Q: What does r2SCAN+rVV10 give for a substrate-free HfO2 film 6 cation layers thick, cut parallel to the (101) plane of the tetragonal P42/nmc crystal (indexed using lattice constants 3.6 × 3.6 × 5.2 Å, uncoated, 1 V_O and 2 Hf-site Sc per lateral cell of 45 Å², dopants confined to the outermost cation plane) (remark: not checked against measurements; includes the doped film's leaving its phase)?
A: The solution energy (taking up bixbyite Sc2O3 and giving off monoclinic HfO2) is -0.620 eV per Sc and the doping-induced change in the vacuum level difference (dopant-side surface minus opposite surface) is 1.97 eV.